Computed values

Within HSE06, Cd<sub>3</sub>Sb<sub>2</sub>O<sub>6</sub> (Pbam) is found to have a calculated direct gap E<sub>g</sub>^dir of 3.67 eV and a calculated band gap in the presence of spin-orbit coupling of 3.66 eV.
Within r²SCAN+D4, the (01-14) surface of Ga2SiS2 (P-3m1) (remark: perhaps lowered by a distortion) is found to have an E<sub>surf</sub> of 0.95 J/m^2.
Within r²SCAN+rVV10, a Li<sub>3</sub>YIn<sub>2</sub>S<sub>6</sub>(131) slab (C2/m) (against: water) (remark: about 1.0 eV less on a face of like energy) is found to have an ionisation potential from a semi-local functional of 5.70 eV and an electron affinity (semilocal DFT) of 3.37 eV.
Within HSE06, Li<sub>2</sub>GdScNb<sub>20</sub>O<sub>32</sub> (P1) is found to have a cell volume per atom of 12.8 Å³/atom.
Within r²SCAN+rVV10, the (1-21) surface of PbHg10RuSe4S8 (P1) (remark: perhaps lowered by a distortion) is found to have an E<sub>surf</sub> of 0.36 J/m^2.
Rb<sub>7</sub>Ga(BF<sub>4</sub>)Br<sub>7</sub> (R3m) was studied in r²SCAN+rVV10, where its cell volume per atom equals 31.9 Å³/atom.
HfVO<sub>5</sub> (P2/c) was studied in r²SCAN+U, where its K<sub>0</sub> equals 39 GPa.
Within RPBE, a Mo<sub>7</sub>C<sub>6</sub>(001) slab (Imm2) (slab: large) is found to have an energy of hydrogen adsorption with the revised Perdew–Burke–Ernzerhof (RPBE) functional of -0.25 eV, an E<sub>ads</sub> of CO (RPBE) of -0.92 eV and a H adsorption energy minus CO adsorption energy (RPBE) of 0.67 eV.
Within the study of doping limits (r²SCAN, against HSE06's band edges), In3Ga4Al5As12 (I-4) is found to have an E<sub>F</sub> − E<sub>V</sub> at the p-type doping limit of -0.40 eV and a CBM energy minus n-type Fermi-level pinning energy of -0.34 eV.
a LiPt<sub>2</sub>Be(100) slab (Fm-3m) was studied in PBEsol, where its E<sub>surf</sub> equals 1.94 J/m^2.
Within r2SCAN, BaSc<sub>2</sub>Cu<sub>9</sub> (R-3m) is found to have a net magnetization of 0.00 μB per atom.
Ag<sub>5</sub>Sb<sub>4</sub>O<sub>12</sub> (R3m) was studied in r2SCAN, where its net magnetization equals 0.00 μB per atom.
Ni8PdPt3Ir4O32 (P2) was studied in r2SCAN, where its cell volume per atom equals 9.8 Å³/atom.
Sr<sub>2</sub>CuH<sub>5</sub> (Ama2) was studied in HSE06, where its calculated direct gap E<sub>g</sub>^dir equals 3.67 eV and its calculated band gap in the presence of spin-orbit coupling equals 2.90 eV.
V<sub>3</sub>Fe<sub>3</sub>Si<sub>2</sub> (R32) was studied in r2SCAN, where its shear modulus equals 109 GPa and its modulus of elasticity equals 270 GPa.
(NO<sub>2</sub>)<sub>8</sub>(PBrF<sub>5</sub>)(PF<sub>6</sub>)<sub>7</sub> (Cmm2) was studied in HSE06+D3, where its calculated E<sub>gap</sub> equals 2.83 eV.